Computed values

## clean Ge(001)-2×1, reaction Ge2H6(g) → Ge2H5* + H* (dissociative adsorption) at neighbouring atoms of two dimers in one row (bare Ge and bare Ge), 2.56 nm² cell
r2SCAN+rVV10 results
remark: this method missed its lab check on barriers
activation energy with respect to the adsorbed reactant: 0.46 eV
E_TS relative to separated reactants: -0.16 eV
reverse activation energy: 1.55 eV
overall barrier height, largest energy difference between any state and a later, higher one: 0.46 eV

## single adatom of Mo on the Cu(111) substrate capped with one pseudomorphic Ru layer
RPBE results
remark: not checked against measurements; the search for paths was incomplete; a saddle lies slightly off the traced path; the adatom is partly embedded, or the surface buckles under it; the added element's arrangement is assumed
lowest-barrier direction's hop activation energy: 0.258 eV

## C2H6 adsorbed on a free monolayer of MoS2, with one top S in 16 missing, coverage 0.72 per nm², intact
r2SCAN+rVV10 results
deformation energy of the substrate: 0.00 eV
molecular deformation energy on adsorption: 0.00 eV
adsorbate-slab interaction energy, excluding deformation energies: -0.24 eV
nonlocal dispersion contribution to the adsorption energy: -0.17 eV

## Ti5Si3 (pentatitanium trisilicide) (space group No. 193), vacancy on the Ti sublattice
RPBE results
remark: the same calculation in r2SCAN missed its lab check on diffusion in compounds
effective formation energy at 300 °C and exact stoichiometry: 2.51 eV

## zinc- and hafnium-codoped wurtzite GaN, with 12.5% and 12.5% of cation sites occupied, respectively, cell and ions relaxed to zero stress, one Ga36Zn6Hf6N48 SQS cell, single ferroelectric domain
PBEsol results
remark: the same calculation in r2SCAN+rVV10 missed its lab check
piezoelectric charge constant d33: 7.8 pm/V
piezoelectric charge constant d31: -3.3 pm/V
piezoelectric charge constant d15: -3.4 pm/V
effective piezoelectric coefficient d33,f of a clamped film along c: 5.19 pm/V

## cubic aluminium antimonide, Al-site B, charge state q = 0
r2SCAN + T-matrix results
remark: not checked against measurements
phonon-scattering resonance frequency f_res: 3.1 THz

## polycrystalline fluorite NiSi2 interconnect line with no liner, depth-to-width ratio 2, at 295 K, specularity p = 0, grain length equal to conductor width
LAK + a Boltzmann-Landauer line model results
remark: not checked against measurements; some of the line model's inputs missed their lab checks; the grain boundaries' resistance may not be converged
per-length wire resistance in a 8 nm wide trench: 6440 Ω/μm
per-length wire resistance in a 10 nm wide trench: 3430 Ω/μm
per-length wire resistance in a 15 nm wide trench: 1110 Ω/μm
per-length wire resistance in a 20 nm wide trench: 511 Ω/μm
per-length wire resistance in a 50 nm wide trench: 48.6 Ω/μm

## am-Ga2O3, Ga atom (neighbours O at 1.83, 1.83, 1.87 and 1.88 Å; nearest metal Ga at 2.91 Å; 2.17 Å from the defect) at an O vacancy (charge +2; the missing O was bonded to 4 Ga; nearest metals Ga at 2.1 Å, Ga at 2.2 Å, Ga at 2.3 Å, Ga at 2.4 Å and Ga at 3.3 Å)
LAK on r2SCAN geometries results
remark: such values missed their lab check; a learned potential made the glass
NQCC C_Q for Ga-71: 28.9 MHz
EFG asymmetry parameter η: 0.68

## SiCl3N(CH3)2 on the mixed cobalt/silicon-terminated CoSi (100) surface
detailed balance with unit sticking on optB88-vdW//rev-vdW-DF2 results
remark: the same calculation in rev-vdW-DF2 missed its lab check on binding energies; an adsorbed state has a lower form, perhaps behind a barrier
log10 k_des (s⁻¹) at 200 °C: 6.6
log10 k_des (s⁻¹) at 300 °C: 8.5
log10 k_des (s⁻¹) at 400 °C: 9.8

## amorphous mixed oxide of indium, gallium and zinc in the atomic proportions 1:1:2, O atom (bonded to 2 Ga and 1 Zn; 3.08 Å from the defect) at interstitial H (charge +1; as a hydroxyl; nearest metals Zn at 2.2 Å, Zn at 2.5 Å, In at 2.6 Å, In at 2.8 Å and In at 2.8 Å)
r2SCAN results
remark: not checked against measurements; a learned potential made the glass; without the cell's charged background, about 0.2 eV higher per unit of positive charge; with the core hole its sign may differ
initial-state contribution to the O 1s binding energy shift from the average over O atoms in the defect-free film: 0.02 eV
initial-state O 1s core-level binding energy shift relative to the same atom in the defect-free structure: 0.31 eV

## gaseous [CuCl]2, name: copper monochloride dimer
binary-encounter-Bethe (BEB) theory on Hartree-Fock orbitals with an ωB97M-V threshold results
remark: not checked against measurements; Hartree-Fock's electronic state may differ from DFT's
10 eV total electron ionisation (EI) cross-section: 0.0485 Å²
12 eV total electron ionisation (EI) cross-section: 0.278 Å²
15 eV total electron ionisation (EI) cross-section: 1.35 Å²
20 eV total electron ionisation (EI) cross-section: 3.53 Å²
30 eV total electron ionisation (EI) cross-section: 6.57 Å²
50 eV total electron ionisation (EI) cross-section: 9.69 Å²

## unsupported (01-12) slab of corundum-type α-Al2O3 (space group R-3c) containing 8 cation layers, 2 adsorbed HF per face per 24 Å² surface unit cell, indices based on a 4.8 × 4.8 × 13.0 Å unit cell
PBEsol on r2SCAN+rVV10 geometries results
remark: not checked against measurements
surface energy γ (mean of both faces, relative to the crystal and free HF at 0 K): -0.78 J/m^2
E − E(bulk R-3c corundum + free HF) at 0 K: -148.1 meV per cation
mean HF uptake energy per molecule, relative to the adsorbate-free film (negative if downhill): -1.984 eV

## Al(Me-amd)(CH3)2 on the Al/Ir-terminated IrAl(110) surface, Me-amd: N,N'-dimethylacetamidinate
rev-vdW-DF2 results
remark: this method missed its lab check
adsorption energy (negative values indicate binding): -1.98 eV
energy of formation from Al(s), CH4(g), NH3(g) and H2(g): 2.61 eV

## clean (001) surface of germanium with 2×1 periodicity, neutral P atom on Ge's site, 1.28 nm² surface cell
rev-vdW-DF2//r2SCAN+rVV10 results
remark: r2SCAN+rVV10 missed its lab check
E_seg(9→6), negative = favourable: -0.13 eV

## tungsten-doped R3m InGaZnO4 with a dopant concentration of 1.4×10²¹ cm⁻³ (11.1% of the zinc sites), crystalline, Ga and Zn in distinct layers, ordered neutral dopants, lattice constants fixed at pristine r2SCAN values, dopant site symmetry m, SOC neglected
r2SCAN results
remark: not checked against measurements
ΔE on doping, lowest split VBM level (majority spin): -0.213 eV
spectral weight (SW) of the lowest-energy majority-spin level arising from VBM splitting: 60 %
majority-spin VB edge shift (doped − undoped), second-lowest split level: 4.489 eV
spectral weight of the second-lowest-energy component of the split valence band maximum in the majority-spin channel: 12 %

## gaseous 1,4-di-tert-butyl-1,4-diazabutadiene (tBu-dad), C atom (bonded to N and 3 C; one of 2 alike), isolated molecule
RPBE ΔSCF on r2SCAN+rVV10 geometries results
C 1s BE (vs. E_vac, one-point calibration to experiment): 291.20 eV
ΔE_B(C 1s) relative to C bound to 4 H in CH4(g): 0.36 eV

## near-interface N dangling bond back-bonded to three Al atoms in Al2O3/Al0.25Ga0.75N(0001), 1.3 Å from the Al2O3/N-face Al0.25Ga0.75N(000-1) interface (interface 2), on the Al0.25Ga0.75N side
TASK results
remark: one site in one model; shallow levels aren't counted
equilibrium charge state with E_F = E_VBM of Al0.25Ga0.75N: 1 e
charge state with the lowest formation energy for E_F at the CBM of Al0.25Ga0.75N: -1 e

## (0001)-oriented 4H-SiC bearing a single OH on every first-layer Si, following ligand exchange of OH for F at an areal density of 3.1 × 10¹⁴ cm⁻², removal of one surface atom as SiF(g), 0.98 nm² surface cell
RPBE//r2SCAN+rVV10 results
remark: not checked against measurements; an upper bound; on the hexagonally stacked one of this polytype's two terraces; the starting surface has a lower form
lowest removal energy found among the sites, with any ligands supplied by the surface: 8.37 eV

## one strontium atom on free-standing monolayer 1H-MoS2 with a vacancy of one molybdenum and all its six sulfur neighbours, in its adsorbed configuration
r2SCAN+rVV10 results
remark: this method missed its lab check
d_⊥ from the sheet mid-plane: 1.88 Å

## amorphous Si3N4 with 4.3 NH2 and 4.3 NH per nm², reaction N-H* + MoCl5 → N-MoCl4* + HCl at a full inhibitor layer of methanesulfonic acid (bound by MeSO3H + NH2* → CH3SO3* + NH3; 3.4 per nm²), 1.16 nm² cell, gas at 10 Pa
transition-state theory on HSE06-D3(BJ)//r2SCAN+rVV10 results
remark: not checked against measurements; an unconfirmed saddle; its edge-sharing tetrahedra may be unusually reactive; one patch of a glass that a learned potential made; the slab has a lower form; with estimated vibrations
Arrhenius activation energy of the surface reaction starting from the adsorbed state at 400 °C: 2.06 eV
log10 of the forward rate constant from the adsorbed state (s⁻¹) at 400 °C: -2.2
decadic logarithm of the reverse reaction rate constant, k in s⁻¹, at 400 °C: -1.3
log10 of the probability of reaction per gas-surface collision at 400 °C: -15.0

## pair of neutral Cr and Pb atoms in vacuum, lowest potential curve found, separated-atom asymptote set to zero
scalar-relativistic r2SCAN results
remark: not checked against measurements
interatomic potential at 0.3 Å: 10864.1 eV
interatomic potential at 0.35 Å: 7212.3 eV
interatomic potential at 0.4 Å: 4921.7 eV
interatomic potential at 0.45 Å: 3480.7 eV
interatomic potential at 0.5 Å: 2531.6 eV
interatomic potential at 0.6 Å: 1388.2 eV

## InGaZnO4 (indium gallium zinc oxide) (space group No. 10), vacancy on the In sublattice next to Ga-site Si, cation-ordered phase, lowest-total-energy configuration at each defect charge
r2SCAN results
remark: not checked against measurements
relaxation volume in charge state -2 with the Fermi level at the valence band maximum: -4.4 Å³
relaxation volume at charge -2, Fermi level at the bottom of the conduction band: -10.7 Å³
slope of defect formation energy vs. (001) biaxial tensile strain, charge state -2, Fermi level at VBM: 94 meV/%
strain derivative of the defect formation energy under uniaxial tension along [100], charge state -2, Fermi level at the VBM: 24 meV/%

## quartz (silicon(IV) oxide) (space group No. 154), H interstitial next to a vacancy on the O sublattice, charge -1, C1 symmetry, local vibrational mode: the highest of 2, mainly a stretch of Si-H
RPBE at r2SCAN's lattice results
harmonic vibrational frequency: 1986 cm^-1

## pair of neutral He and Ni atoms in vacuum, lowest potential curve found, separated-atom asymptote set to zero
scalar-relativistic r2SCAN results
remark: not checked against measurements
interatomic potential at 0.05 Å: 11066.2 eV
interatomic potential at 0.07 Å: 6963.8 eV
interatomic potential at 0.1 Å: 4096.8 eV
interatomic potential at 0.125 Å: 2874.8 eV
interatomic potential at 0.15 Å: 2114.8 eV
interatomic potential at 0.2 Å: 1235.2 eV

## HfO2(-111) (monoclinic, hydroxylated, 2.3 terminal OH nm⁻² + 2.3 bridging OH nm⁻²), surface Hf atom (bonded to 6 O, and to O of the adsorbate; 1.8 Å below the adsorbate-free surface's top heavy atom) beside intact adsorbed CO2, surface coverage 0.76 nm⁻²
PBEsol ΔSCF on r2SCAN+rVV10 geometries results
remark: its lab check passed, but had no case like this; at best metastable, as a reacted form is lower; less sure for a transition metal in a compound
Hf 4f7/2 chemical shift referenced to the substrate's own Hf 4f7/2 line: 0.20 eV

## gaseous C4H5N2 (SMILES C[N+]1=[C-][N]C=C1)
ωB97M-V//ωB97X-D3(BJ) results
remark: not checked against measurements
adiabatic ionization energy (AIE): 8.51 eV

## O_i in bcc Mo at the asymmetric Σ75 GB (3 -4 0)/(2 -11 10), 52.2°, site at rank 58 of 142 in descending stability according to a machine-learned interatomic potential, solute atoms per area 0.67 nm⁻²
PBEsol + Landauer transport results
remark: the same calculation in r2SCAN missed its lab check on pure metals' clean boundaries; it moved off that site as it relaxed
excess specific resistance relative to the clean boundary: 0.019 fΩ m²
resistance-area product: 0.925 fΩ m²
average reflection probability R for electrons incident from the (3 -4 0) grain: 53.3 %
average reflection probability R for electrons incident from the (2 -11 10) grain: 52.6 %
conductance per area from the Landauer formula: 0.5723 ×10¹⁵ S/m²

## BaZn5 (space group Cmcm), r2SCAN structure, axes c < b < a
LAK + Boltzmann transport with a constant mean free path results
remark: the same calculation in r2SCAN missed its lab check
ordinary R_H at 295 K (H ∥ a, low-field limit, negative if electron-like): 6.29 ×10⁻¹⁰ m³/C
normal Hall coefficient at 295 K (low field along b, negative for n-type conduction): 5.42 ×10⁻¹⁰ m³/C
ordinary weak-field Hall coefficient at 295 K with the field along the c axis (negative for electron-like carriers): -0.959 ×10⁻¹⁰ m³/C
directional mean of the ordinary Hall coefficient for ω_cτ ≪ 1 at 295 K (R_H < 0 for electrons): 3.58 ×10⁻¹⁰ m³/C

## Al7BN8 (space group No. 8), P interstitial, ordered alloy
r2SCAN with HSE06 band edges results
remark: a lower state may be missing; the host's gap may be too narrow
(0/+) donor level above the valence band: 3.02 eV
(0/+) donor level below the conduction band: 2.07 eV
(-/0) acceptor level above the valence band: 3.32 eV
(-/0) acceptor level below the conduction band: 1.76 eV
(3-/-) transition level above the valence band: 4.20 eV
(3-/-) transition level below the conduction band: 0.88 eV

## tetragonal polymorph of HfO2 (P42/nmc) with 12.5% of its cation sites taken by Sc and 12.5% by Ta, 0 GPa, Hf24Sc4Ta4O64 quasirandom supercell, single configuration
LDA results
remark: not checked against measurements; the tetragonal cell is distorted, and is tetragonal only on average
average high-frequency dielectric constant ε_∞: 5.28

## CH2C* dissociation into CH2* and C* on Ru(10-11)
r2SCAN+rVV10//rev-vdW-DF2 results
remark: the same calculation in rev-vdW-DF2 missed its lab check
activation energy from the adsorbed reactant: 1.13 eV

## hydroxylated hexagonal La2O3(0001) (10.0 OH/nm²), surface O atom (bonded to 3 La, and to Mo of the adsorbate; 0.7 Å below the adsorbate-free surface's top heavy atom) beside the adsorbed product of the step O-H* + MoO2Cl2 → O-MoO2Cl* + HCl, surface coverage 0.83 nm⁻²
r2SCAN+rVV10 results
remark: one of several forms of this termination; the surface is metastable, as it has a lower form; the product may have lower forms
shortest O-La bond distance: 2.54 Å
max. O-La bond distance: 2.92 Å
interatomic distance of the O-Mo bond (substrate to adsorbate): 1.82 Å